orthorhombic Mg$_{2}$CdZnTeSe$_{3}$ (Pmm2) / HSE06 (remark: doubtful) / orientationally averaged effective hole mass (harmonic average) 0.402 m₀
hexagonal BeZn$_{2}$STe$_{2}$ (P6$_{3}$mc), +1.5% equibiaxial strain in (11$\bar{2}$0) / PET-OMAD-S (machine-learned potential) / volume per atom 23.5 Å^3/atom
orthorhombic ZrV$_{2}$C$_{2}$ (Immm) / PBEsol / isotropic aggregate V$_{P}$ 8.153 km/s / polycrystalline transverse sound velocity 4.912 km/s / Debye temperature Θ$_{D}$ from the average sound velocity 705.4 K
cubic FrCdI$_{3}$ (Pm$\bar{3}$m) / optPBE-vdW / ΔH$_{f}$ -1.24 eV/atom
orthorhombic MgZn$_{4}$S$_{3}$Te$_{2}$ (Imm2), -2% uniaxial strain parallel to [100] / r2SCAN / softest optical mode frequency at q = 0 (negative if unstable) 41.52 cm⁻¹ / mean high-frequency relative permittivity 5.984 / n$_{∞}$ (orientational average) 2.446
Ca6SeTeS4 (C2) / PBEsol / ΔH$_{f}$ -2.07 eV/atom
rhombohedral Cd$_{2}$Hg$_{2}$ZnS$_{5}$ (R3m) / PBEsol / volume per atom 23.8 Å^3/atom
BeCu2Cl4 (I-42m) / PET-OMat-S (machine-learned potential) (remark: without LO-TO splitting) / maximum zone-center phonon frequency (no LO-TO splitting) 518 cm⁻¹
orthorhombic Zr$_{2}$ZnN (Cmcm) / PET-OMat-S (machine-learned potential) / softest optical mode frequency at q = 0 (negative if unstable) 98.01 cm⁻¹
CsKIn2Cl6 (R3) / PBEsol / C$_{33}$ 21.36 GPa / C$_{44}$ 6.72 GPa / frequency of the highest optical mode at Γ in the computed cell 248.4 cm⁻¹ / ν (Hill average) 0.370 / isotropic aggregate V$_{P}$ 2.829 km/s / polycrystalline transverse sound velocity 1.284 km/s
monoclinic Mg$_{4}$Hg$_{2}$Se$_{2}$TeS$_{3}$ (C2) / SCAN+rVV10 / calculated bandgap energy 1.55 eV
MgCd2Zn3O6 (R3) / HSE06 / calculated minimum vertical band gap 2.254 eV / orientationally averaged effective hole mass (harmonic average) 0.794 m₀
Rb2HgSiSe4 (I-42m) / PBEsol (remark: doubtful) / CBM effective mass 0.27 m₀
TiPdNiAl (F-43m) / r2SCAN+rVV10 / ΔH$_{f}$ -0.67 eV/atom
cubic In$_{4}$TeN$_{3}$ (Pm$\bar{3}$m) / HSE06 / density of electronic states g(E) within roughly 0.4 eV on either side of the Fermi level 0.113 states/eV per atom
tetragonal Ni$_{2}$PdIn (P4/mmm), constrained to the Ni$_{2}$AuIn lattice / HSE06 (remark: doubtful) / softest optical mode frequency at q = 0 (negative if unstable) 102.1 cm⁻¹
rhombohedral CsSbCl$_{6}$ (R$\bar{3}$), -2.4% equibiaxial strain in (0001) / r2SCAN / strain-induced change in total energy 2.640 meV/atom / half-trace of the in-plane stress tensor (compression negative) -0.631 GPa
Ag3Tl3Te5Se (Cm) / r2SCAN / density 8.297 g/cm3 / mean NN distance 2.901 Å / a-axis lattice constant 7.417 Å / b 12.82 Å / c-axis length 7.395 Å / conventional unit cell angle β 109.7 deg
tetragonal Mg$_{2}$LaPd$_{2}$ (I4/mmm) / vdW-DF-cx (remark: doubtful: it includes the strain energy of another functional's geometry) / ΔH$_{f}$ -0.62 eV/atom
tetragonal CaGa$_{6}$ (P4/mmm), constrained to the SrGa$_{6}$ lattice / r2SCAN / density of electronic states g(E) within roughly 0.2 eV on either side of the Fermi level 0.302 states/eV per atom
monoclinic Ta$_{2}$Mo$_{2}$CN (Pm) / PET-OMAD-S (machine-learned potential) / softest optical mode frequency at q = 0 (negative if unstable) 124.5 cm⁻¹
tetragonal Pd$_{2}$Au (I4/mmm) / r2SCAN / density of electronic states g(E) within roughly 0.2 eV on either side of the Fermi level 1.266 states/eV per atom / Fermi velocity averaged over the Fermi surface 3.082 10⁵ m/s
orthorhombic InGaB$_{2}$As$_{4}$ (Amm2), constrained to the InGaB$_{2}$P$_{4}$ lattice / AM05 / density of electronic states g(E) within roughly 0.2 eV on either side of the Fermi level 0.043 states/eV per atom
Cu2PtAl3 (Cmmm) / r2SCAN / ΔH$_{f}$ -0.48 eV/atom